Calculated properties

formula & functional & result \\
\hline
the reaction Ru(C2H5)Cl3* → Ru(C2H4)Cl3* + H* on Ru(0001) & RPBE//rev-vdW-DF2 & activation energy from the adsorbed reactant 0.89 eV \\
gaseous SiCl2FSiF3 & ωB97X-D3(BJ) & μ 0.72 D \\